We ran PBEsol on HSE06 geometries on F on O's site next to La on Hf's site in monoclinic HfO2 (P21/c) (charge -1, spin 1/2, on the O site with 3 Hf at a mean 2.08 Å, about C1 symmetry, nucleus: Hf with 6 O at 2.07 to 2.28 Å and 1 F at 2.12 Å, with the most spin) (remark: this charge is never the stable one) and found that its spin density integrated over the atom's Voronoi cell is 0.234 electrons. When Rh on Si's site in 3C-SiC (F-43m) (3C polytype, charge 0, spin 1/2, about C3v symmetry, nucleus: C with 4 Si at 1.88 to 1.89 Å, 4.78 Å from the atom with the most spin, mean of 3 alike) is calculated with r2SCAN on HSE06 geometries, the spin density integrated over the atom's Voronoi cell is 0.012 electrons. When B on Si's site next to interstitial F in zinc-blende SiGe (F-43m) (an ordered alloy, charge -1, spin 1/2, about C3v symmetry, nucleus: Ge with 1 F at 2.20 Å and 3 Si at 2.36 Å, with the most spin) is calculated with HSE (remark: this charge is never the stable one; probably depends on the cell's size), the spin density integrated over the atom's Voronoi cell is 0.301 electrons, the s-projected spin magnetization within the atom's PAW sphere is 0.018 electrons, the integrated p spin density inside the atomic PAW sphere is 0.137 electrons and the N_d↑ − N_d↓ in the atom's PAW sphere is 0.006 electrons. We ran r2SCAN on HSE06 geometries on a nearest-neighbor F_O–Ge_La pair in A-type La₂O₃ (charge +1, spin 1/2, on the O site with 6 La at a mean 2.73 Å, about Cs symmetry, nucleus: La with 6 O at 2.33 to 2.69 Å and 1 F at 2.69 Å, 3.97 Å from the atom with the most spin, mean of 2 alike) (remark: this charge is never the stable one) and found that its spin density integrated over the atom's Voronoi cell is 0.006 electrons. We ran PBEsol on HSE06 geometries on B on C's site next to S on C's site in C (Fd-3m) (charge 0, spin 1/2, about Cs symmetry, nucleus: S with 3 C at 1.70 to 1.76 Å and 1 B at 1.72 Å, part of the defect and with the most spin) and found that its spin density integrated over the atom's Voronoi cell is 0.296 electrons. When Ir_Si in β-Si₃N₄ (charge -1, spin 1, about Cs symmetry, nucleus: Si with 4 N at 1.66 to 1.75 Å, 3.06 Å from the atom with the most spin, mean of 2 alike) is calculated with r2SCAN on HSE06 geometries (remark: the ground state is unsure), the spin density integrated over the atom's Voronoi cell is 0.017 electrons. When O on P's site next to Si on In's site in zinc-blende InP (F-43m) (charge +1, spin 1/2, about Cs symmetry, nucleus: In with 4 P at 2.55 to 2.58 Å, 4.17 Å from the atom with the most spin, mean of 2 alike) is calculated with HSE (remark: this charge is never the stable one), the spin density integrated over the atom's Voronoi cell is 0.009 electrons, the s-projected spin magnetization within the atom's PAW sphere is 0.002 electrons, the integrated p spin density inside the atomic PAW sphere is 0.005 electrons and the N_d↑ − N_d↓ in the atom's PAW sphere is 0.002 electrons. We ran r2SCAN on HSE06 geometries on a nearest-neighbor La_Hf–V_O pair in zircon-type HfSiO₄ (charge 0, spin 1/2, about Cs symmetry, nucleus: Si with 3 O at 1.61 to 1.62 Å, with the most spin) (remark: this charge is never the stable one) and found that its spin density integrated over the atom's Voronoi cell is 0.549 electrons. When Hg_Si in α-quartz SiO₂ (charge +1, spin 3/2, about C1 symmetry, nucleus: Si with 4 O at 1.60 to 1.67 Å, 1.67 Å from the atom with the most spin) is calculated with HSE (remark: a lower, rearranged state exists; the ground state is unsure), the spin density integrated over the atom's Voronoi cell is -0.001 electrons, the s-projected spin magnetization within the atom's PAW sphere is -0.004 electrons, the integrated p spin density inside the atomic PAW sphere is -0.007 electrons and the N_d↑ − N_d↓ in the atom's PAW sphere is 0.003 electrons. We ran PBEsol on HSE06 geometries on a nearest-neighbor Ta_Hf–Y_Hf pair in ordered Hf₀.₅Zr₀.₅O₂ (Pc, monoclinic) (polar orthorhombic phase, Hf and Zr in alternate (001) planes, charge +1, spin 1/2, about C1 symmetry, nucleus: Y with 7 O at 2.15 to 2.42 Å, part of the defect, 4.64 Å from the atom with the most spin) (remark: a lower, rearranged state exists) and found that its spin density integrated over the atom's Voronoi cell is 0.004 electrons. We ran PBEsol on HSE06 geometries on a nearest-neighbor S_P–S_P pair in zincblende GaP (F-43m, cubic) (charge +1, spin 1/2, about C2v symmetry, nucleus: P with 4 Ga at 2.35 to 2.36 Å, 9.7 Å from the atom with the most spin, mean of 4 alike) (remark: this charge is never the stable one) and found that its spin density integrated over the atom's Voronoi cell is 0.003 electrons. We ran r2SCAN on HSE06 geometries on Tc_Zr in baddeleyite (ZrO₂) (charge +1, spin 1, about C1 symmetry, nucleus: Zr with 7 O at 2.04 to 2.28 Å, 3.43 Å from the atom with the most spin) and found that its spin density integrated over the atom's Voronoi cell is 0.005 electrons. We ran DD-PBE0 on HSE06 geometries on a nearest-neighbor S_Si–Sn_Si pair in c-Si (charge +1, spin 1/2, about C3v symmetry, nucleus: Si with 4 Si at 2.35 to 2.36 Å, 8.12 Å from the atom with the most spin, mean of 3 alike) (remark: probably depends on the cell's size) and found that its spin density integrated over the atom's Voronoi cell is 0.004 electrons. When a nearest-neighbor F_O–N_O pair in cubic Y₂O₃ (Ia-3, cubic) (charge +1, spin 1/2, about C1 symmetry, nucleus: F with 4 Y at 2.33 to 2.53 Å, part of the defect, 2.96 Å from the atom with the most spin) is calculated with HSE, the spin density integrated over the atom's Voronoi cell is 0.000 electrons and the integrated p spin density inside the atomic PAW sphere is 0.001 electrons. We ran PBEsol on HSE06 geometries on Ru_Ge in diamond-cubic Ge (Fd-3m, cubic) (at the measured lattice, charge -1, spin 1/2, about C3v symmetry, nucleus: Ge with 4 Ge at 2.44 to 2.45 Å, 7.94 Å from the atom with the most spin, mean of 3 alike) (remark: sensitive to the k-mesh) and found that its spin density integrated over the atom's Voronoi cell is 0.011 electrons. We ran DD-PBE0 on HSE06 geometries on interstitial Pt in zinc-blende GaAs (F-43m) (charge +1, spin 1/2, about C1 symmetry, nucleus: As with 4 Ga at 2.45 to 2.46 Å, 3.77 Å from the atom with the most spin) and found that its spin density integrated over the atom's Voronoi cell is 0.017 electrons. When Cr_Sn in rutile SnO₂ (charge 0, spin 1, about D2h symmetry, nucleus: Sn with 6 O at 2.05 to 2.11 Å, 3.68 Å from the atom with the most spin, mean of 4 alike) is calculated with HSE, the spin density integrated over the atom's Voronoi cell is 0.002 electrons, the s-projected spin magnetization within the atom's PAW sphere is 0.001 electrons and the integrated p spin density inside the atomic PAW sphere is 0.002 electrons.